Calculated properties

Crystal & Symmetry & Theory & Result \\
\hline
PtBa$_{6}$S$_{5}$ & C2/m, No. 12 & r2SCAN+rVV10 & highest phonon frequency ω$_{max}$ 249 1/cm; highest zone-centre LO frequency 249 1/cm; ⟨ω$_{ph}$⟩ 123 1/cm; Debye temperature from the mean lattice vibrational frequency 235 K; widest gap in the phonon density of states 25 1/cm; ZPE 22.8 meV/atom \\
Cs2CuCl4 & Pnma & r2SCAN+rVV10 & highest phonon frequency ω$_{max}$ 328 1/cm; highest zone-centre LO frequency 320 1/cm; ⟨ω$_{ph}$⟩ 119 1/cm; Debye temperature from the mean lattice vibrational frequency 229 K; widest gap in the phonon density of states 90 1/cm; ZPE 22.2 meV/atom \\
sarcopside-type Ni3(PO4)2 & P21/c & r2SCAN+U & highest phonon frequency ω$_{max}$ 1156 1/cm; highest zone-centre LO frequency 1155 1/cm; ⟨ω$_{ph}$⟩ 473 1/cm; Debye temperature from the mean lattice vibrational frequency 908 K; widest gap in the phonon density of states 208 1/cm; ZPE 88.0 meV/atom \\
PdBa$_{4}$P$_{2}$ & I$\bar{4}$2d, No. 122 & r2SCAN+rVV10 & highest phonon frequency ω$_{max}$ 251 1/cm; highest zone-centre LO frequency 251 1/cm; ⟨ω$_{ph}$⟩ 104 1/cm; Debye temperature from the mean lattice vibrational frequency 199 K; widest gap in the phonon density of states 12 1/cm; ZPE 19.3 meV/atom \\
BaSeO4 & Pnma & r2SCAN & highest phonon frequency ω$_{max}$ 948 1/cm; highest zone-centre LO frequency 948 1/cm \\
Gd$_{2}$SrO$_{4}$ & Pnma, No. 62 & r2SCAN & highest phonon frequency ω$_{max}$ 604 1/cm; ⟨ω$_{ph}$⟩ 261 1/cm; Debye temperature from the mean lattice vibrational frequency 501 K; widest gap in the phonon density of states 45 1/cm; ZPE 48.6 meV/atom; constant-volume specific heat capacity at 298 K 0.321 kJ/(kg K) \\
paracelsian-type Ga$_{2}$SrSi$_{2}$O$_{8}$ & - & r2SCAN & highest phonon frequency ω$_{max}$ 1075 1/cm; highest zone-centre LO frequency 1075 1/cm; ⟨ω$_{ph}$⟩ 451 1/cm; Debye temperature from the mean lattice vibrational frequency 864 K; widest gap in the phonon density of states 181 1/cm; ZPE 83.8 meV/atom \\
Ga$_{2}$Yb & P6$_{3}$/mmc, No. 194 & r2SCAN & highest phonon frequency ω$_{max}$ 217 1/cm; ⟨ω$_{ph}$⟩ 128 1/cm; Debye temperature from the mean lattice vibrational frequency 245 K; widest gap in the phonon density of states 0 1/cm; ZPE 23.8 meV/atom; constant-volume specific heat capacity at 298 K 0.231 kJ/(kg K) \\